We ran GGA-PBEsol on C2 Mo3 Sn2 Ti1 (P3m1, trigonal) (lattice parameters set to Nb$_{3}$TiC$_{2}$Sn$_{2}$ values) and found that its phonon-limited in-plane resistivity ρ$_{ab}$ at room temperature is 29.78 uOhm cm, its e-ph resistivity at room temperature (I ∥ c) is 77.42 uOhm cm, its dimensionless electron–phonon coupling λ$_{el}$-ph is 0.562 and its electronic MFP λ$_{e}$ (T = 300 K) is 4.228 nm.

We ran BEEF-vdW on Mn1 Na1 Se2 (I-4m2, tetragonal) and found that its DOS within ~0.2 eV of E$_{F}$ is 0.391 states/eV per atom, its average Fermi velocity is 3.578 10⁵ m/s, its spin polarization near the Fermi level is 100 % and its largest local magnetic moment (spin contribution) is 3.848 Bohr magnetons.

When Cu1 Li1 Se1 (P-6m2, hexagonal) is calculated with SevenNet-l3i5 (machine-learned potential), the single-crystal elastic constant C11 is 63.14 GPa, the single-crystal elastic constant C12 is 182.5 GPa, the single-crystal elastic constant C13 is 9.88 GPa, the single-crystal elastic constant C33 is 47.66 GPa and the single-crystal elastic constant C44 is -1.12 GPa.

When Co1 Ni1 O2 (R-3m, rhombohedral) is calculated with r²SCAN (remark: doubtful: a missing or small moment may come from starting with too little spin, or none), the frequency of the lowest Γ-point optical mode (negative values denote imaginary frequencies) is 195.8 cm-1.

When Al1 Rh1 Sr2 (R3m, rhombohedral) is calculated with rev-vdW-DF2, the enthalpy of formation is -0.43 eV/atom.

We ran LDA on vacancy-ordered double perovskite cesium zirconium bromide (remark: doubtful) and found that its m$_{h}$* (harmonic average over directions) is 1.474 m_e.

We ran HSE06+D3 on Cl2 Ga1 I1 (P-1, triclinic) (pressurized to 1 GPa) and found that its frequency of the lowest Γ-point optical mode (negative values denote imaginary frequencies) is 38.48 cm-1.

When F2 Ni1 O2 Sr2 (I4/mmm, tetragonal) is calculated with r²SCAN, the frequency of the lowest Γ-point optical mode (negative values denote imaginary frequencies) is 126.0 cm-1.

When half-Heusler HfIrSb is calculated with GGA-PBEsol (remark: doubtful), the relative permittivity ε$_{r}$ (electronic contribution, averaged over directions) is 15.78 and the zero-frequency electronic refractive index (directional average) is 3.973.

We ran LDA on Cs2 F6 P1 Rb1 (Fm-3m, cubic) and found that its single-crystal elastic constant C44 is 7.54 GPa, its Voigt-Reuss-Hill Poisson ratio ν$_{VRH}$ is 0.370, its polycrystalline P-wave velocity is 4.079 km/s, its transverse acoustic velocity v$_{T}$ in polycrystalline form is 1.853 km/s and its Debye temperature from elastic constants is 236.5 K.

We ran HSE on zinc metastannate (ZnSnO$_{3}$) (C2/m, monoclinic) and found that its computed band-gap energy is 2.67 eV. When ZnSnO3 (phase not stated) is measured, the band gap is 3.5 eV (1e+20 carriers per cm³).

When zinc-blende MgSe (F-43m) (+3.6% shear strain between [001] and [110]) is calculated with HSE, the computed smallest direct gap is 3.520 eV. Experiment gives unstrained MgSe (zinc blende, F-43m) a band gap of 4.05 eV (300 K).

When Au5 W1 (Cmmm, orthorhombic) is calculated with HSE (remark: without LO-TO splitting), the highest-frequency Γ mode without LO–TO splitting is 148 cm-1.

When Al7 Ba2 Mg1 (P-4m2, tetragonal) is calculated with revTPSS, the enthalpy of formation is -0.20 eV/atom.

When L21 FeCo$_{2}$Ge is calculated with PBEsol+SOC, the total magnetic moment per atom is 1.37 μ_B/atom. In the lab, FeCo2Ge (Fm-3m) shows a saturation moment per atom of 1.39 μB (at 4.2 or 5 K).

We ran HSE on Ge2 Se1 Te1 (R3m, rhombohedral) (under uniaxial strain of -1.5% in the [1-100] direction) and found that its computed smallest direct gap is 1.507 eV.